First-principles data

amorphous Se$_{52}$Sb$_{28}$Ag$_{20}$
functional: r²SCAN+rVV10
remark: a learned potential made the glass
mass density (ρ): 5.928 g cm⁻³
Young modulus: 23.9 GPa
mean coordination: 3.55
average nearest-neighbor bond length: 2.698 Å
formation energy relative to the pure elements: -0.157 eV/atom

amorphous Y$_2$O$_3$-Nb$_2$O$_5$ (36 mol% Nb$_2$O$_5$, balance Y$_2$O$_3$)
functional: r²SCAN+rVV10
remark: a learned potential made the glass
mass density (ρ): 5.190 g cm⁻³
Young modulus: 108 GPa
average cation coordination number: 6.49
average nearest-neighbor bond length: 2.210 Å
formation energy relative to the pure elements: -3.51 eV/atom

amorphous Si$_{0.54}$N$_{0.12}$H$_{0.34}$ (2.168 g/cc)
functional: r²SCAN with HSE06's shift
remark: a learned potential made the glass; this method failed a lab check: refractive index
RI at 633 nm: 3.130

amorphous Al$_2$O$_3$-Y$_2$O$_3$-TiO$_2$ (30 mol% Y$_2$O$_3$ and 18.2 mol% TiO$_2$, balance Al$_2$O$_3$)
functional: r²SCAN+rVV10
remark: a learned potential made the glass
mass density (ρ): 3.968 g cm⁻³
Young modulus: 123 GPa
average cation coordination number: 5.25
average nearest-neighbor bond length: 2.026 Å
formation energy relative to the pure elements: -3.45 eV/atom

amorphous Sb$_{40}$Te$_{38}$As$_{22}$
functional: r²SCAN with HSE06's shift
remark: a learned potential made the glass
RI at 1550 nm: 5.224

amorphous In$_2$O$_3$-MgO-WO$_3$ (39.7 mol% MgO and 7.6 mol% WO$_3$, balance In$_2$O$_3$)
functional: r²SCAN with HSE06's shift
remark: a learned potential made the glass
calculated Tauc bandgap E$_g$: 2.74 eV
RI at 633 nm: 2.065

amorphous Al$_2$O$_3$-HfO$_2$-Y$_2$O$_3$ (24.6 mol% HfO$_2$ and 7 mol% Y$_2$O$_3$, balance Al$_2$O$_3$)
functional: r²SCAN+rVV10
remark: a learned potential made the glass
mass density (ρ): 4.508 g cm⁻³
Young modulus: 146 GPa
average cation coordination number: 5.04
average nearest-neighbor bond length: 1.917 Å
formation energy relative to the pure elements: -3.36 eV/atom

amorphous In$_2$O$_3$-SiO$_2$-Ga$_2$O$_3$ (38.7 mol% SiO$_2$ and 9.7 mol% Ga$_2$O$_3$, balance In$_2$O$_3$)
functional: r²SCAN with HSE06's shift
remark: a learned potential made the glass
RI at 633 nm: 1.909

amorphous Zn$_{0.69}$Sn$_{0.31}$O$_{1.31}$
functional: r²SCAN+rVV10
remark: a learned potential made the glass
mass density (ρ): 5.969 g cm⁻³
Young modulus: 101 GPa
average cation coordination number: 4.75
average nearest-neighbor bond length: 2.021 Å
formation energy relative to the pure elements: -1.64 eV/atom

amorphous Al60La40 oxynitride with 41% N
functional: DFT (r2SCAN)
remark: a learned potential made the glass
ε(0): 17.5

amorphous Te$_{41}$Ge$_{31}$Ga$_{28}$
functional: r²SCAN+rVV10
remark: a learned potential made the glass
mass density (ρ): 5.410 g cm⁻³
Young modulus: 43.2 GPa
mean coordination: 3.45
average nearest-neighbor bond length: 2.616 Å
formation energy relative to the pure elements: -0.0964 eV/atom

amorphous Hf52La48 oxide
functional: r²SCAN+rVV10
remark: a learned potential made the glass
mass density (ρ): 7.703 g cm⁻³
Young modulus: 98.7 GPa
average cation coordination number: 6.53
average nearest-neighbor bond length: 2.307 Å
formation energy relative to the pure elements: -3.76 eV/atom

amorphous GeO$_2$-BaO (45 mol% BaO, balance GeO$_2$)
functional: DFT (r2SCAN)
remark: a learned potential made the glass
ε(0): 11.3

amorphous SiO$_2$-GeO$_2$ (28 mol% GeO$_2$, balance SiO$_2$)
functional: r²SCAN with HSE06's shift
remark: a learned potential made the glass
calculated Tauc bandgap E$_g$: 6.07 eV
RI at 633 nm: 1.517

amorphous GeO$_2$/WO$_3$-doped TeO$_2$ (7 mol% GeO$_2$ and 5 mol% WO$_3$)
functional: r²SCAN with HSE06's shift
remark: a learned potential made the glass
calculated Tauc bandgap E$_g$: 3.60 eV
RI at 633 nm: 2.161

amorphous Ta$_2$O$_5$-doped GeO$_2$ (12.4 mol% Ta$_2$O$_5$)
functional: r²SCAN+rVV10
remark: a learned potential made the glass
mass density (ρ): 4.304 g cm⁻³
Young modulus: 53.0 GPa
average cation coordination number: 4.34
average nearest-neighbor bond length: 1.801 Å
formation energy relative to the pure elements: -2.02 eV/atom

amorphous Se$_{37}$Ge$_{33}$Te$_{30}$
functional: DFT (r2SCAN)
remark: a learned potential made the glass
ε(0): 15.0

amorphous As$_{0.4}$Se$_{0.6}$
functional: DFT (r2SCAN)
remark: a learned potential made the glass
ε(0): 10.8

amorphous Si$_{0.8}$Ti$_{0.2}$O$_2$
functional: r²SCAN with HSE06's shift
remark: a learned potential made the glass
calculated Tauc bandgap E$_g$: 4.89 eV
RI at 633 nm: 1.593

amorphous Se$_{42.9}$As$_{27}$Ge$_{18}$Te$_{12.1}$
functional: hybrid DFT (HSE06)
remark: a learned potential made the glass
calculated band gap E$_g$ excluding band-tail states: 1.89 eV

amorphous Si65Na30Zn5 oxide
functional: r²SCAN with HSE06's shift
remark: a learned potential made the glass
calculated Tauc bandgap E$_g$: 5.47 eV
RI at 633 nm: 1.496

amorphous Si95B5 oxynitride with 54% N
functional: DFT (r2SCAN)
remark: a learned potential made the glass
ε(0): 6.49

amorphous HfO$_2$-Ta$_2$O$_5$-ZrO$_2$ (18.6 mol% ZrO$_2$ and 9.3 mol% Ta$_2$O$_5$, balance HfO$_2$)
functional: r²SCAN+rVV10
remark: a learned potential made the glass
mass density (ρ): 8.429 g cm⁻³
Young modulus: 129 GPa
average cation coordination number: 6.33
average nearest-neighbor bond length: 2.093 Å
formation energy relative to the pure elements: -3.57 eV/atom

amorphous Al68Si25B7 oxide
functional: DFT (r2SCAN)
remark: a learned potential made the glass
ε(0): 6.85